Calculated properties

- (In, P) co-doped TiO<sub>2</sub> in the α-PbO<sub>2</sub> structure (1 In and 1 P on Ti sites per 16 f.u.), fully optimized lattice, most stable atomic arrangement found: DFT-LDA (remark: the same calculation in r2SCAN+rVV10 missed its lab check; these methods wrongly put other TiO2 phases below rutile; the α-PbO2-type cell's phonons weren't tested) E − E<sub>rutile</sub> -18.0 meV per formula unit
- TiO<sub>2</sub> (anatase, 16 f.u.) with Ti partially replaced by 1 Sc and 1 Sb, fully optimized lattice, most stable atomic arrangement found: DFT-LDA (remark: the same calculation in r2SCAN+rVV10 missed its lab check; these methods wrongly put other TiO2 phases below rutile) E − E<sub>rutile</sub> -12.2 meV per formula unit